Computed values

With HISS, we obtain for Hf2WGa3 (R-3m) a bulk modulus of 167 GPa.
With MACE-MPA-0 (machine-learned potential), we obtain for Nb4Co3Ir (Pm) a bulk modulus of 194 GPa.
Calculations on orthorhombic HfPdGe (Pnma, No. 62) with PET-OMat-S+D3(BJ) (machine-learned potential) yield a bulk modulus of 165 GPa.
With PBEsol, we obtain for Na3CrO4 (I-42m) a bulk modulus of 50 GPa.
Calculations on monoclinic K2MgGeS4 (C2, No. 5) with SevenNet-l3i5 (machine-learned potential) yield a bulk modulus of 25 GPa.
With PBEsol, we obtain for tetragonal HfNbCN (P4mm, No. 99) a bulk modulus of 291 GPa.
With PET-OMat-S (machine-learned potential), we obtain for cubic KNa2P (Fm-3m, No. 225) a bulk modulus of 22 GPa.
Calculations on tetragonal Cu2MnSiS4 (I-42m, No. 121) with SevenNet-0 (machine-learned potential) yield a bulk modulus of 76 GPa.
Calculations on monoclinic Cs2TlSb (P21/m, No. 11) with PBEsol yield a bulk modulus of 12 GPa.
With EAM (force field), we obtain for monoclinic Ni8Cu2Au (C2/m, No. 12) a bulk modulus of 154 GPa.
Calculations on hexagonal CaMgCu (P-62m, No. 189) with SevenNet-l3i5 (machine-learned potential) yield a bulk modulus of 40 GPa.
With PBEsol, we obtain for triclinic ZnAl2SeTe3 (P1, No. 1) a bulk modulus of 36 GPa.